Simulation summary

Crystal, Case, Functional, Remark, Result
otherwise adsorbate-free Si(001)-(2×1), "reaction PH* → P* + H* (decomposition of an adsorbed fragment; the group's H moves to a surface Si atom that is bonded to its site) bridging neighbouring atoms of two dimers in one row (Si and Si), 2.36 nm² cell", RPBE//r2SCAN+rVV10, "r2SCAN+rVV10 missed its lab check on barriers; a state with two lone dangling bonds may have a lower, spin-polarized form; other bonds change too; the path was followed in a higher electronic state; the surface rearranged as it relaxed", reaction barrier referenced to the starting point of the path 0.90 eV; reverse barrier 0.89 eV
α-cristobalite SiO2(101) slab with 4.9 surface NH2 sites per nm², "reaction N-H* + SiH3(NiPr2) → N-SiH3* + HNiPr2 (first ligand exchange), 1.63 nm² cell", HSE06-D3(BJ)//r2SCAN+rVV10, "r2SCAN+rVV10 missed its lab check on barriers; the surface is metastable, as it has a lower form", "energy barrier relative to the adsorbed reactants 1.31 eV; transition-state energy relative to the separated reactants 0.61 eV; reverse activation barrier E_a,r with respect to the adsorbed products 1.28 eV; overall E_a (max. rise from any state to a later state, incl. desorption) 1.31 eV"